Computed values

- Ti_4 on low-temperature (α) cristobalite SiO2(101), 4.9 F·nm⁻², lowest form found, unreacted with the surface: r2SCAN+rVV10 (remark: this method missed its lab check; may include a change of the surface itself; rests on an intact structure that is metastable against reacting with the surface; its magnetic state differs between methods; the flat form isn't level) binding energy per atom against isolated adatoms (positive if bound) 2.29 eV, energy to detach one atom as an isolated adatom 3.41 eV, energy per atom relative to the bulk metal 2.33 eV, binding energy per atom against free atoms (positive if bound) 2.55 eV, energy to split into adsorbed clusters of 2 and 2 atoms 2.70 eV